Calculated properties

HSE06+SOC run on junction between GaSb and In0.1875Ga0.8125As0.25Sb0.75, coherently strained to (001)-oriented GaSb finished: CBM of the second layer relative to the first layer = -0.339 eV, VBM of the first layer relative to the second layer = 0.0632 eV, calculated energy gap of the first layer = 0.589 eV, calculated energy gap of the second layer = 0.313 eV
HSE06+SOC run on junction between Ga0.3125In0.6875As and In0.375Al0.625As0.25P0.75, coherently strained to (001)-oriented In0.5Al0.5As finished: CBM of the second layer relative to the first layer = 0.734 eV, VBM of the first layer relative to the second layer = 0.514 eV, calculated energy gap of the first layer = 0.479 eV, calculated energy gap of the second layer = 1.73 eV
HSE06+SOC run on Si0.21875Ge0.78125/Ge on Si(001) finished: CBM of the second layer relative to the first layer = 0.108 eV, VBM of the first layer relative to the second layer = -0.242 eV, calculated energy gap of the first layer = 0.590 eV, calculated energy gap of the second layer = 0.455 eV
HSE06+SOC run on junction between Ga0.8125In0.1875Sb and Al0.5625Ga0.4375As0.375Sb0.625, coherently strained to (001)-oriented GaSb finished: CBM of the second layer relative to the first layer = 0.271 eV, VBM of the first layer relative to the second layer = 0.411 eV, calculated energy gap of the first layer = 0.425 eV, calculated energy gap of the second layer = 1.11 eV